| compound | symmetry | theory | volume [Å³ per atom] |
|---|---|---|---|
| monoclinic ordered CdSe₀.₅Te₀.₅ | C2, no. 5 | r2SCAN | 32.0 |
| tetragonal AlInPAs | P4̄m2, no. 115 | PBE | 24.9 |